DFT results

ωB97X-D3(BJ) predicts that gaseous RuH(CH2CHCHCH2)(GeH3)(CO)2 (remark: a species has a lower, rearranged form) has a total dipole moment of 3.07 D. ωB97M-V without VV10//ωB97X-D3(BJ) gives gaseous MgCp(NHtBu) (name: (tert-butylamido)(cyclopentadienyl)magnesium) a permanent dipole moment of 0.47 D. ωB97X-D3(BJ) gives gaseous Mo(OH)F5 a total dipole moment of 3.26 D. ωB97X-D3(BJ) predicts that gaseous Pt(HCOO)(CH3)(CO)2 has a total dipole moment of 2.38 D.